Calculated properties

Within PBE0, CaZr2F10 (space group C2/m) is found to have a formation energy of -3.99 eV atom⁻¹.